Task: estimate the transition-state theory on RPBE//r2SCAN+rVV10 result for the reaction NH3(g) + H* → NH2* + H2(g) (exchange with a surface group; the molecule's H atom bonds to the surface group's H atom, and the rest of the molecule stays on the surface) at a surface Al atom on otherwise clean AlN(11-20) (1.07 nm² cell) (remark: not checked against measurements; a higher saddle may lie on the way; the barrier may be largely the molecule's release from another site).
Answer: log10 of the rate of crossing the barrier in s⁻¹ (from the gas at 1 Torr, per free site, 1100 °C) 1.8, log10 of the rate of crossing the barrier in s⁻¹ (from the gas at 1 Torr, per free site, 1350 °C) 2.0, log10 of the rate of crossing the barrier in s⁻¹ (from the gas at 1 Torr, per free site, 1600 °C) 2.1, log10 of the rate constant of crossing the barrier in s⁻¹ (from the adsorbed state, 1100 °C) 7.7, log10 of the rate constant of crossing the barrier in s⁻¹ (from the adsorbed state, 1350 °C) 8.5 and log10 of the rate constant of crossing the barrier in s⁻¹ (from the adsorbed state, 1600 °C) 9.2

Task: estimate the PBEsol on rescaled r2SCAN geometries result for a substrate-free layer, 0.42 nm thick, parallel to the (110) plane of RhAl (Pm-3m) (2 ML thick) (remark: this method missed its lab check on elements' work functions).
Answer: work function 4.87 eV

Task: estimate the r2SCAN on HSE06 geometries result for a lithium-for-gallium substitution (Li_Ga) in GaN (charge -1, spin 1/2, about C3v symmetry, nucleus: N with 3 Ga at 1.94 Å, with the most spin).
Answer: quadrupole coupling eQVzz/h of ¹⁴N 3.56 MHz and net spin on the atom (in its Voronoi cell) 0.707 electrons

Task: estimate the CCSD(T)//ωB97X-D3(BJ) result for the dissociative (e,2e) reaction of gas-phase ReBr4 leading to neutral ReBr3 and the Br⁺ ion (remark: not checked against measurements).
Answer: thermochemical threshold energy at 0 K 14.27 eV

Task: estimate the HSE06 result for one extra H2O molecule (intact or dissociated into two OH groups) in amorphous In-Ga-Zn-O (In:Ga:Zn = 2:1:3) (at a site beside a void where it rests at charge 0 as two hydroxyls, with O bonded to Ga at 2.02 Å, In at 2.12 Å, and O bonded to Ga at 1.89 Å, Zn at 2.06 Å, In at 2.43 Å) (remark: a learned potential made the glass; not checked against measurements, and a related check on crystals missed; one site in one model).
Answer: energy as two hydroxyls less that as the whole molecule -0.54 eV

Q: What does HSE06 give for a nitrogen-for-oxygen substitution (N_O) in polar orthorhombic HfO2 (Pca2_1) (charge +2, spin 1/2, on the O site with 3 Hf at a mean 2.10 Å, about C1 symmetry, nucleus: N with 1 O at 1.39 Å and 2 Hf at 2.10 to 2.20 Å, part of the defect and with the most spin) (remark: the electron may be partly the host's own)?
A: The net p spin on the atom (in its PAW sphere) is 0.509 electrons.

Q: What does ωB97M-V//ωB97X-D3(BJ) give for gaseous NiCl(thf) (name: chloro(tetrahydrofuran)nickel) (remark: not checked against measurements)?
A: The adiabatic ionization energy is 7.42 eV.

Q: What does HSE06 give for interstitial C in β-Ga2O3 (C2/m) (net spin 1 μB at charge +3 and 0 μB at charge +2, in a metastable form at charge +2) (remark: one charge is never the lowest (negative U); a lower electronic state was found; such energies were too low in their lab check)?
A: The vertical photoionization energy (electron release from charge +2) is 4.10 eV.

Task: estimate the B3LYP-D4/C-PCM result for Si(NH2)F2-N(SiH3)2 (silicon nitride cluster model) + HF2⁻ in water at the first intermediate of Si-N cleavage (3 further explicit waters, etchant at 1 mol/L, associative path; at this point: adduct).
Answer: Si-N distance (bond to the leaving group) 1.750 Å

Task: estimate the r2SCAN+rVV10 with spin–orbit coupling result for Zr-for-Se substitution in a freestanding 1T-phase ZrSe2 monolayer (remark: depends on the cell's size; the same atoms are lower as another defect; such values missed their lab check).
Answer: transition level above valence band (0/-1) 0.95 eV, transition level below conduction band (0/-1) -0.26 eV and transition level relative to the vacuum level (0/-1) -4.89 eV

Task: estimate the RPBE//rev-vdW-DF2 result for CH3CH2I(ads) on Mo(110) (remark: the same calculation in rev-vdW-DF2 missed its lab check on binding energies).
Answer: harmonic free energy of adsorption at 10 Pa (200 °C) 0.64 eV, harmonic free energy of adsorption at 10 Pa (300 °C) 0.89 eV and harmonic free energy of adsorption at 10 Pa (400 °C) 1.12 eV

Q: What does r2SCAN give for an O atom (neighbours Ga at 1.90 Å (which has 4 O), Ga at 1.90 Å (4 O), Ga at 2.04 Å (4 O); 2.67 Å from the defect) at an O vacancy holding one H (charge -1; as H on metal; the missing O was bonded to 2 Ga and 1 Zn; nearest metals In at 1.8 Å, Zn at 2.1 Å, Ga at 2.7 Å, In at 3.0 Å and Ga at 3.1 Å) in a-In–Ga–Zn–O with cation ratio In:Ga:Zn = 1:1:2 (remark: such values missed their lab check; a learned potential made the glass; it may ionize in a larger cell; metals trap two of the electrons, and in HSE06 such forms are almost never as stable as charge +1)?
A: The quadrupole coupling C_Q of ¹⁷O is 5.41 MHz and the field-gradient asymmetry η is 0.40.